Computed values

- CsAgCl2 (space group I-4m2): HSE magnetic moment 0.00 μB per atom
- Ni3MgCa2 (space group P63/mmc, No. 194): r2SCAN+rVV10 magnetic moment 0.00 μB per atom
- TaFrCl6 (space group R-3, No. 148): HSEsol magnetic moment 0.00 μB per atom
- ZnIBr (space group I-42d, No. 122): r²SCAN magnetic moment 0.00 μB per atom
- Li2FeS2O8 (space group C2, No. 5): r²SCAN magnetic moment 0.00 μB per atom
- BiHgCs6F2 (space group Fm-3m, No. 225): GGA-PBEsol magnetic moment 0.05 μB per atom
- Tl4Ge3Br12 (space group I4/mmm, No. 139): HSEsol magnetic moment 0.00 μB per atom
- antifluorite dilithium sulfide: GGA-PBE magnetic moment 0.00 μB per atom
- Pb4CaSe5 (space group I4/m, No. 87): r2SCAN+rVV10 magnetic moment 0.00 μB per atom
- AcTlF6 (space group P21/m, No. 11): GGA-PBEsol magnetic moment 0.00 μB per atom
- MgCr2S4 (space group Fd-3m): r²SCAN magnetic moment 0.86 μB per atom
- Os7Ta4Si6 (space group Im-3m, No. 229): GGA-PBE magnetic moment 0.00 μB per atom
- Mn4Li3O7 (space group R3, No. 146): r2SCAN+U magnetic moment 1.21 μB per atom
- In5NaSe5S3 (space group Cm, No. 8): r2SCAN+rVV10 magnetic moment 0.00 μB per atom
- CaYMoO4 (space group P4122): r2SCAN+U magnetic moment 0.00 μB per atom
- ordered NbI1.5Br2.5 (space group Cm, No. 8): r2SCAN+rVV10 magnetic moment 0.00 μB per atom
- AlScGe (space group Cmcm, No. 63): GGA-PBE magnetic moment 0.00 μB per atom
- TaSnSe2 (space group P63/mmc, No. 194): r²SCAN magnetic moment 0.00 μB per atom
- Tl2Ba3P4 (space group C2/c, No. 15): r²SCAN magnetic moment 0.00 μB per atom
- GdZnSi (space group I-4m2): r²SCAN magnetic moment 2.48 μB per atom
- TcWNa2O6 (space group R3, No. 146): r2SCAN+rVV10 magnetic moment 0.00 μB per atom
- V2NiCaO5 (space group C2221, No. 20): r2SCAN+U magnetic moment 0.00 μB per atom
- GaCuMn2 (space group P4/nmm, No. 129): r2SCAN+rVV10 magnetic moment 0.03 μB per atom
- InPdCe (space group P-62m, No. 189): GGA-PBE magnetic moment 0.06 μB per atom
- Cs2AgMnF6 (space group I4/mmm): r2SCAN+U magnetic moment 0.40 μB per atom
- HgLi3 (space group P4122, No. 91): r²SCAN magnetic moment 0.00 μB per atom
- ZrPa2O5S2 (space group P3m1, No. 156): r2SCAN+rVV10 magnetic moment 0.00 μB per atom
- Bi6Sr2K (space group Cmcm, No. 63): r²SCAN magnetic moment 0.00 μB per atom
- Pb6GdLi (space group P63/mmc, No. 194): r²SCAN (remark: the magnetic order is undecided) magnetic moment 0.90 μB per atom
- ZrGa2I6 (space group P-31m, No. 162): rev-vdW-DF2 magnetic moment 0.00 μB per atom
- TcVCl6 (space group R3, No. 146): r2SCAN+U magnetic moment 0.00 μB per atom
- α-eucryptite (AlLiSiO4): r²SCAN magnetic moment 0.00 μB per atom